DFT results

baddeleyite (ZrO₂), complex formed by Sr incorporated on the Zr sublattice and Ta incorporated on the Zr sublattice, charge 0, spin 1/2, about C1 symmetry, nucleus: Ta with 7 O at 1.86 to 2.26 Å, part of the defect, 3.92 Å from the atom with the most spin by HSE06 (remark: transition-metal guests' couplings missed their lab check; this charge is never the stable one; the PAW potential made test molecules' isotropic parts too large; the isotropic part lacks core polarization; in a test radical the isotropic part was over 25% off the all-electron value) → isotropic hyperfine coupling constant of ¹⁸¹Ta -0.38 MHz